cubic Mo in #229, Fe_Mo at the 71° mixed 1/2⟨111⟩ dislocation, b = 1/2⟨111⟩, ξ ∥ ⟨111⟩, (110) glide plane, defect repeated periodically every 8.1 Å along the line
functional: GGA-PBEsol
nearest-neighbor distance of Fe at the dislocation core: 2.37 Å
Löwdin charge on Fe at the dislocation core: 0.34 e
Hirshfeld moment on the Fe atom at the dislocation core: 0.87 μB
distance r from the core center, most stable site: 1.4 Å
excess Voronoi cell volume at its preferred segregation site in the solute-free core: -3.4 %

one extra Fe atom in organosilicate glass (SiCOH) with a 1:1 methyl:Si ratio, in the +2 charge state, mean over the most stable site of each cell
functional: r2SCAN meta-GGA
remark: this method missed its lab check; the glass is a bond-switching model
NN distance around Fe: 2.04 Å

an extra Fe atom in amorphous HfO2, charge +3, mean over cells' lowest sites
functional: r2SCAN meta-GGA
remark: this method missed its lab check; a learned potential made the glass
NN distance around Fe: 1.86 Å

iron interstitial in amorphous Al2O3, in the +3 charge state, mean over the most stable site of each cell
functional: r2SCAN meta-GGA
remark: this method missed its lab check; a learned potential made the glass
NN distance around Fe: 1.87 Å